According to GGA-PBEsol, NbWAl6 (space group P4/mmm) has a density of states within about 0.2 eV of the Fermi level of 0.450 states/eV per atom.